Simulation summary

GGA-PBE gives PbFe2ZrO6 in R3 a total magnetic moment per atom of 0.0 μB/atom. GGA-PBEsol predicts that Ag₂CoCu in Pmm2, No. 25 has a total magnetic moment per atom of 0.4 μB/atom. GGA-PBE gives B₂CoFeNi₂ in Fmm2, No. 42 (shear strain of +2.25% between the [100] and [010] directions) a total magnetic moment per atom of 0.5 μB/atom. GGA-PBE gives CrMgSi in C2, No. 5 a total magnetic moment per atom of 0.2 μB/atom. GGA-PBEsol predicts that TiMn2 in P63/mmc has a total magnetic moment per atom of 0.0 μB/atom. GGA-PBEsol gives CoFe₃Ni₂ in C2/m, No. 12 (+2% [001] uniaxial strain, lateral dimensions fixed) a total magnetic moment per atom of 1.8 μB/atom. GGA-PBEsol gives FeNi₆Pt in P4/mmm, No. 123 a total magnetic moment per atom of 0.9 μB/atom. r²SCAN gives K3NiVO4 in Cmcm a total magnetic moment per atom of 0.1 μB/atom.